DFT results

According to HSE06, Ir$_\text{Pt}$ in Cu3Au-type Pt$_{3}$In (1/24 substitution) has a N(E) within ~0.4 eV of E$_{F}$ of 0.548 states/eV per atom.
At the r2SCAN level, neutral V$_\text{Sn}$ in Zr-Sn compound Zr$_{2}$Sn in #140 (24-site supercell) shows a N(E) within ~0.4 eV of E$_{F}$ of 0.639 states/eV per atom.
At the PBEsol level, HfZrNb$_{4}$Mo$_{2}$B$_{8}$ in #10 shows a N(E) within ~0.4 eV of E$_{F}$ of 0.258 states/eV per atom and an enthalpy of mixing ΔH$_{mix}$ from the R$\bar{3}$m end members ZrNb$_{2}$MoB$_{4}$ and HfNb$_{2}$MoB$_{4}$ of 0.180 meV/atom.
At the PBEsol level, Au substituting for Ag in Mg5RhAg in P4/mmm (1 in 4) shows a N(E) within ~0.4 eV of E$_{F}$ of 0.409 states/eV per atom.